First-principles data

1. Ni$_5$PdAl$_2$ intermetallic in P4/mmm: r2SCAN volumetric mass density 8.12 g cm⁻³, signed distance to the hull of all other phases (positive above) 44 meV atom⁻¹, cohesive energy of the solid 4.75 eV atom⁻¹, DOS at E$_F$ 0.54 per eV per atom
2. ZrTi$_2$Ru$_3$ intermetallic in Cmmm: r2SCAN volumetric mass density 8.81 g cm⁻³, signed distance to the hull of all other phases (positive above) 42 meV atom⁻¹, cohesive energy of the solid 6.41 eV atom⁻¹, DOS at E$_F$ 0.24 per eV per atom